a free-standing (111) film of 5 cation layers cut from polar orthorhombic (Pca21) ZrO2 (polar axis c, with 6 H2O taken up on each face per 46 Å² cell) was studied in r²SCAN+rVV10 (remark: not checked against measurements; some molecules are loosely bound and turn easily; sensitive to the arrangement of H; the k-mesh can miss a band edge), where its electron affinity (from the bulk band edge, polarization's positive face) equals 0.69 eV and its electron affinity (from the bulk band edge, polarization's negative face) equals 3.44 eV.